First-principles data

r2SCAN+rVV10 run on O-precovered Ru(0001) (0.25 ML, hcp sites, 2×2), Cl atom (bonded to Nb, and to 2 Ru of the surface) of intact adsorbed NbCl5, coverage 0.99 per nm² finished: d_Cl-Nb = 2.66 Å, length of the Cl-Ru bond to the substrate = 2.47 Å, height h above the top non-H atom of the adsorbate-free slab = 1.0 Å